Computed values

GGA-PBEsol predicts that IrNiSi4 [R-3m] has a density of 7.098 g/cm³, a mean distance to the nearest neighbour of 2.363 Å, a lattice constant a of 3.916 Å, a lattice constant c of 19.20 Å and a mean distance from the Ir site to its 8 nearest neighbours of 2.430 Å.
GGA-PBE gives AsGaInN [Pm] (under biaxial strain of +0.5% in the (001) plane) a volume of 19.7 Å³/atom.
GGA-PBEsol gives LaYAl2O6 [I-42m] (-1.2% uniaxial strain along [100]) a lattice constant c of 7.575 Å, a density of 6.044 g/cm³, a mean distance to the nearest neighbour of 1.991 Å, a shortest distance from Al to its first shell of neighbours of 1.887 Å, a longest distance from Al to its first shell of neighbours of 1.895 Å and a mean transverse strain of 0.279 %.
revPBE+D3(BJ) predicts that In2GaAlO6 [P-6m2] (remark: without LO-TO splitting) has a highest zone-center phonon of 730 cm-1.